Calculations on a neutral V_S center (site 2 of 4) in Pb6S4SeTe (Cm) (relative to the pure elements, supercell of 36 atoms) with r2SCAN+rVV10 yield an energy of formation of 2.53 eV.
With DFT (PBEsol), we obtain for HfNi2Te3 (C2/m) (remark: without LO-TO splitting) a maximum zone-center phonon frequency (no LO-TO splitting) of 232 cm⁻¹.
Calculations on AlIn4P2Sb3 (Imm2) with DFT (PBEsol) (remark: doubtful: it relaxed to a cell whose proportions differ from the given one's by over 8%) yield a mean atomic volume of 29.6 Å^3/atom.
Calculations on Ag3Mg2Sc2Zn (P-4m2) with PET-MAD-S 1.6 (machine-learned potential) yield an elastic stiffness constant C44 of 44.45 GPa and a Poisson's ratio (Voigt–Reuss–Hill average) of 0.320.
With PET-OMat-S (machine-learned potential), we obtain for AgAu6CdMn (Cm) an E_f of -0.12 eV per atom.
With DFT (PBEsol), we obtain for a neutral Li_i center in As7GaIn6 (I-4m2) (relative to the pure elements, supercell of 28 atoms) an energy of formation of -0.20 eV.
Calculations on a neutral In-on-Au antisite in AuCu2In (I-4m2) (36-atom cell, from the pure elements) with PET-OMat-S (machine-learned potential) yield an energy of formation of 0.83 eV.
Calculations on Br5Ca4P (C2/m) with MACE-MPA-0 (machine-learned potential) yield a mean atomic volume of 31.9 Å^3/atom.
Calculations on the (100) surface of AcZnPO (P4/nmm) (6.1 Å film) with DFT (r2SCAN) yield an ionisation energy of 3.81 eV.
With DFT (r2SCAN), we obtain for Sb substituting for Hg in HgTe (F-43m) (25% Sb) an a-axis lattice constant of 6.765 Å, an average distance from the dopant site to its 4 nearest neighbors of 3.005 Å and a lattice volume change on a per-atom basis of 8.783 %.
Calculations on BeO (Pm-3n) with DFT (r2SCAN) yield an a-axis lattice constant of 4.642 Å.
With DFT (LDA), we obtain for the (100) face of GaPt2Zr2 (C2/c) (t_film = 17.7 Å) a calculated bandgap energy of 0.00 eV.
Calculations on AlZn (P4/mmm) with DFT (PBEsol) yield an E_f of 0.03 eV per atom.
Calculations on the (11-20) face of CGeSi3 (R-3m) (t_film = 7.2 Å) with r2SCAN+SOC yield a mean density of states in a window of roughly ±0.2 eV centred on E_F of 0.238 states/eV per atom.
Calculations on AlAs3Ga5Sb3 (P3m1) with DFT (PBEsol) yield a calculated energy gap between occupied and unoccupied states of 0.000 eV.
With hybrid DFT (HSE06), we obtain for Ir2Pt19Rh15 (Cm) (closely spaced dopants) a mean density of states in a window of roughly ±0.4 eV centred on E_F of 1.114 states/eV per atom.
With MACE-MPA-0 (machine-learned potential), we obtain for BaMnP2Rh (I-4m2) a B_0 of 63 GPa.
With DFT (PBEsol), we obtain for the (001) face of ScTeZr (P4/nmm) (t_film = 7.9 Å) a mean density of states in a window of roughly ±0.2 eV centred on E_F of 1.650 states/eV per atom.
Calculations on a neutral V_Pd center (site 5 of 5) in NbPd14Sc (P4/mmm) (cell size N_atoms = 32) with DFT (PBEsol) yield a mean density of states in a window of roughly ±0.4 eV centred on E_F of 0.971 states/eV per atom.
Calculations on a S_Te center in AgAl2CuTe4 (I-4) (site fraction 1/16) with r2SCAN+D4 yield a substitution energy of -0.82 eV.
Calculations on the (0001) face of 9R Cu (t_film = 12.4 Å) with DFT (PBEsol) yield a mean density of states in a window of roughly ±0.2 eV centred on E_F of 0.324 states/eV per atom.
With DFT (r2SCAN), we obtain for PtZn3 (Pm-3m) an a-axis lattice constant of 3.821 Å.
Calculations on the (0001) face of AuBi6Pd3Sb2 (R-3) (t_film = 11.9 Å) with DFT (r2SCAN) yield a ⟨d_NN⟩ of 2.779 Å, a geometric slab thickness excluding atomic radii of 10.67 Å and a minimum nearest-neighbour distance of 2.736 Å.
With CAM-B3LYP, we obtain for Cd2HgSe4Sn (I-4) (remark: doubtful: it includes the strain energy of another functional's geometry) an enthalpy of mixing ΔH_mix from the I-42m end members SnHg3Se4 and SnCd3Se4 of 1.604 meV per atom.